We ran r2SCAN molecular dynamics on the recoil ejection of H from the surface of GaAs(110) with every top-layer Ga capped by one OH group and every top-layer As capped by one H (one trajectory with 6.189 eV imparted along the outward normal to the topmost atom, H, held to the surface by 1 H-O bond, 1.35 nm² surface cell at 0 K) and found that its maximum attractive force on the departing H atom is 5.26 eV/Å, its upward displacement of the H atom at maximum force is 0.71 angstrom, its polar angle of the outgoing velocity as the H comes free is 61 deg, its in-plane E_k of the H recoil as it escapes the surface is 0.69 eV, its slab kinetic energy as the H atom clears the surface is 0.07 eV and its displacement of the most displaced slab atom as the hydrogen atom clears the surface is 0.20 angstrom.